At the DFT (r2SCAN) level, a neutral vacant Se site (site 2 of 2) in MnCr2GeSe6 [R3, #146] (simulation box of 30 atoms) shows a density of states within about 0.4 eV of the Fermi level of 0.342 states/eV per atom, a spin polarisation near the Fermi level of 55.76 %, a net spin moment of the cell of 30.1 μB and a largest spin moment on one atom of 4.141 μB. According to MACE-MPA-0 (machine-learned potential), Ti6CBi2 [I4/mmm] (remark: doubtful: it relaxed to a cell whose proportions differ from the given one's by over 8%) has a bulk modulus of 119 GPa. According to PET-MAD-S 1.6 (machine-learned potential), a (11-20) slab of SrSn2As2 [R-3m, #166] (6.3 Å slab) has a surface energy of 0.56 J/m2. At the vdW-DF2 level, a (0 0 1) slab of ZrMoGe [Pnma, #62] (16.6 Å slab) (remark: doubtful: it includes the strain energy of another functional's geometry) shows a surface energy of 1.70 J/m2.